Compound; Space group; System; Theory; Remark; Result; measured
ordered Hg₀.₆Zn₀.₄Te; C2; -; SevenNet-l3i5 (machine-learned potential); -; "shear modulus (Hill average) 14.60 GPa; Young's modulus (Hill average) 38.78 GPa; Poisson's ratio (Hill average) 0.328; longitudinal speed of sound in a polycrystal 2.911 km/s; transverse speed of sound in a polycrystal 1.471 km/s; elastic Debye temperature 151.9 K"; -
MoTaTi₂S₈; Imm2; -; r2SCAN+D3(BJ)-ATM; -; density of states within about 0.4 eV of the Fermi level 0.362 states/eV per atom; -
SnNiCuAg; Ama2; (100) facet, 8.7 Å thick film; DFT (r2SCAN); -; "mean distance to the nearest neighbour 2.605 Å; distance between the film's outermost nuclei 7.224 Å; shortest distance between two atoms 2.534 Å"; -
LiNbSe3; R-3; -; MACE-MPA-0 (machine-learned potential); -; formation energy -0.8 eV/atom; -
MoV₂TiN₄; P3m1; neutral point defect Vac_Ti, simulation box of 32 atoms; DFT-PBEsol; -; density of states within about 0.4 eV of the Fermi level 0.449 states/eV per atom; -
AgGa2AsSe2; I-4m2; -; DFT (r2SCAN); -; "computed widest gap near the Fermi level 0.355 eV; computed gap between filled and empty levels 0.355 eV"; -
Pb₄F₇I; Cmcm; neutral point defect V_F (11-fold site), simulation box of 24 atoms; sX-LDA; -; "computed widest gap near the Fermi level 2.186 eV; computed gap between filled and empty levels 0.564 eV; net spin moment of the cell 1 μB; largest spin moment on one atom 0.140 μB"; -
ordered Mg₀.₅Zn₁.₅SiO₄; Imm2; point defect Au_Mg, site fraction 1/4; DFT (LDA); -; "net spin moment of the cell 1 μB; largest spin moment on one atom 0.315 μB"; -
SnCdK₂S₄; I4̄; (100) facet, 14.5 Å thick film; DFT-PBEsol; -; electron affinity 4.0 eV; -
Zn₅Ag₄Pd; P4/mmm; -; DFT-PBEsol; -; volume 15 Å³/atom; -
calcium fluoride (CaF₂); Pnma; point defect Rh_Ca, site fraction 1/8; hybrid DFT (HSE06); -; "computed widest gap near the Fermi level 3.773 eV; computed gap between filled and empty levels 3.773 eV; net spin moment of the cell 3 μB; largest spin moment on one atom 2.416 μB"; undoped CaF2 (Fm-3m): band gap 12.0 eV (approximate value)
NbPdSi; Pnma; -; LAK; -; density of states within about 0.4 eV of the Fermi level 0.513 states/eV per atom; -
IrRuTaMg; F4̄3m; (110) facet, 19.8 Å thick film; DFT (r2SCAN); -; work function 4.5 eV; -
BaGeP2; I-42d; (110) surface, 20.3 Å film; DFT-PBEsol; -; surface energy 0.5 J/m2; -
Pt7Cu; Fm-3m; -; rev-vdW-DF2; -; density of states within about 0.4 eV of the Fermi level 1.181 states/eV per atom; -
AgW; Cmme; (110) facet, 10.3 Å thick film; DFT (r2SCAN); -; density of states within about 0.2 eV of the Fermi level 0.552 states/eV per atom; -
Zn₆CdO₇; C2; neutral point defect V_O (site 3 of 4), supercell size: 28 atoms, reference: pure elements; DFT (r2SCAN); -; formation energy 4.2 eV; -
Tl₃AsSeS₂; Cm; -; PET-OMAD-S (machine-learned potential); -; volume 26 Å³/atom; -
monoclinic barium carbonate; P2₁/m; neutral point defect Cuᵢ, simulation box of 40 atoms; SCAN+rVV10; -; "net spin moment of the cell 1 μB; largest spin moment on one atom 0.368 μB"; -
AuZn₄P₇; P1; middle impurity pair; DFT-PBEsol; doubtful: the reference from which the result counts may be unsound; interaction energy of the pair (negative for attraction) -0.617 eV; -
Nb4InSiC2; P-6m2; neutral Si vacancy, 32-atom cell, from the pure elements; PET-OMat-S (machine-learned potential); -; formation energy 1.9 eV; -
CuPt₆Co₅; Cmmm; -; DFT-PBEsol; -; "density of states within about 0.4 eV of the Fermi level 1.088 states/eV per atom; spin polarisation near the Fermi level -49.48 %; shear modulus (Hill average) 112.8 GPa; Young's modulus (Hill average) 293.0 GPa; largest spin moment on one atom 1.918 μB; Poisson's ratio (Hill average) 0.299"; -
Al₃Ga₃As₂Sb₄; Pmm2; neutral point defect Ga_Sb (site 1 of 3), simulation box of 24 atoms; hybrid DFT (HSE06); -; computed gap between filled and empty levels 0.000 eV; -
RbLiSnBrCl5; P1; -; DFT (r2SCAN); -; volume 31 Å³/atom; -